Simulation summary

Compound, Space group, Case, Method, Result, measured
In2Ca5As6, Pbam, -, HSE06, computed VBM–CBM gap 0.93 eV, -
Zr5Sb3O, P63/mcm, -, r2SCAN, enthalpy of formation -1.22 eV per atom, -
TaGeSi, P3_212, -, r2SCAN, resistivity ρ at 300 K 46.8 uOhm cm, TaGeSi (P6222): resistivity = 60 μΩ cm (298 K)
In4CdAs4Se, R3m, -, HSE06+D3, computed VBM–CBM gap 0.58 eV, -
ZnCdMg2O4, I-42m, -, B3LYP, magnetic moment per atom 0.00 Bohr magnetons per atom, -
VTiC2, R-3m, -, PBEsol, enthalpy of formation -0.73 eV per atom, -
Pr3AsSe2, Immm, -, r2SCAN, enthalpy of formation -2.06 eV per atom, -
chalcopyrite copper aluminum selenide, -, "temperature: 300, carriers: holes, doping: 19", r2SCAN, "p-type power factor anisotropy at 300 K (AMSET, best-axis peak over worst-axis value at the same doping) 1.1; figure of merit zT at 300 K and optimal hole doping, using an assumed value of κl 0.26; valence-band deformation potential 0.9 eV; ε∞ used in AMSET 7.0; zero-frequency dielectric constant ε(0) given to AMSET 8.9", -